Simulation summary

| Formula | Space group | Case | Functional | Remark | Result | measured |
|---|---|---|---|---|---|---|
| Tl2GeSe3 | P-1, triclinic | +0.75% biaxial strain parallel to (001) | PBEsol | - | mean electron effective mass 0.49 m_e | - |
| Al3CuP2S2 | P-4m2, tetragonal | - | MS2 | doubtful: it includes the strain energy of another functional's geometry | formation energy -0.80 eV/atom | - |
| lead selenide | I4/mmm, tetragonal | - | rev-vdW-DF2 | - | bulk modulus 50 GPa | PbSe (clausthalite, Fm-3m): bulk modulus = 54 GPa |
| PdNi3Au3In3 | P3m1 | - | AM05 | - | density of states within about 0.2 eV of the Fermi level 0.540 states/eV per atom | - |
| CBrN | P4/nmm, tetragonal | P = 1.5 GPa | LDA | - | calculated band gap 4.67 eV | - |
| Ni3PdCo2 | P2/m, monoclinic | - | EAM (force field) | without LO-TO splitting | highest zone-center phonon frequency 297 cm-1 | - |
| zinc hexafluorozirconate | P-31c, trigonal | using the ZnTiF6 cell parameters | DD-RSH-CAM | - | calculated band gap 12.38 eV | - |
| Fe2WMoAs4 | Pm, monoclinic | - | HSE06 | - | density of states within about 0.2 eV of the Fermi level 0.360 states/eV per atom; spin polarisation near the Fermi level 2.64 %; largest spin moment on one atom 3.154 μB | - |
| CuCs2F4 | I4/mmm, tetragonal | - | vdW-DF | - | density of states within about 0.2 eV of the Fermi level 0.174 states/eV per atom; spin polarisation near the Fermi level -98.86 %; largest spin moment on one atom 0.675 μB | - |
| In4Nb2Ca | I4/mmm, tetragonal | - | PET-OMat-S (machine-learned potential) | - | volume 22.7 Å³/atom | - |
| graphite (carbon) | P63/mmc, hexagonal | uniaxial strain ∥ [1-100]: +0.75% | r²SCAN+rVV10 | - | reflectance at 589 nm 27.12 %; refractive index at 589 nm 2.492; extinction coefficient at 589 nm 1.218; refractive index at 193 nm 0.827; extinction coefficient at 193 nm 0.604 | unstrained C (graphite, P63/mmc): refractive index = 2.5 (at 589 nm) |
| arsenopyrite-type rhodium diantimonide | - | uniaxial strain ∥ [100]: -1.2% | CAM-B3LYP | - | calculated smallest direct gap 2.484 eV | - |
| HgSn2Cd2Te5 | P-1, triclinic | P-1 configuration, 56% heteroatomic pairs | HSE06 | doubtful: it includes the strain energy of another functional's geometry | formation energy -0.28 eV/atom | - |
| COSe | R3m, rhombohedral | - | HSE06+D3(BJ) | - | bulk modulus 6 GPa | - |
| Ag3Ba2Se2P2 | I4/mmm, tetragonal | - | PBEsol | - | density of states within about 0.2 eV of the Fermi level 0.233 states/eV per atom | - |
| Pt4In | Imma | - | PBEsol | doubtful | density of states within about 0.2 eV of the Fermi level 0.592 states/eV per atom | - |
| ilmenite-type lithium niobate | - | uniaxial strain ∥ [1-100]: +0.75% | QSGW | - | calculated smallest direct gap 6.969 eV | unstrained LiNbO3 (R3c): smallest direct gap = 4.3 eV (single crystal, 298 K, direct transition) |
| Zn2SnAs3 | Cm | Imm2 order | r2SCAN | - | density 5.446 g/cm³; mean distance to the nearest neighbour 2.472 Å | - |
| CoAuCuBi3 | P-3m1 | -2.4% biaxial strain in the (11-20) plane | r2SCAN | - | strain normal to the (11-20) plane 2.820 % | - |
| Ba3Lu2O6 | I4/mmm | - | MS0 | - | volume 18.0 Å³/atom | - |
| ordered Mg0.5Hg0.5Te | C2/c, monoclinic | - | MACE-MPA-0+D3(BJ) (machine-learned potential) | - | bulk modulus 14 GPa | - |
| NbMoGe2 | P-6m2, hexagonal | P = 5 GPa | MACE-MPA-0 (machine-learned potential) | doubtful: it relaxed to a cell whose proportions differ from the given one's by over 8% | volume 17.1 Å³/atom | - |
| Nb3TaAsP3 | Cm, monoclinic | -3% biaxial strain parallel to (001) | PET-MAD-S 1.6 (machine-learned potential) | - | volume 15.7 Å³/atom | - |
| NbInF8 | Amm2, orthorhombic | - | evGW0@r²SCAN | - | onset of strong absorption (10 per μm) 9.887 eV; reflectance at 589 nm 4.030 %; refractive index at 589 nm 1.502; extinction coefficient at 589 nm 0.000; refractive index at 193 nm 1.589; extinction coefficient at 193 nm 0.000 | - |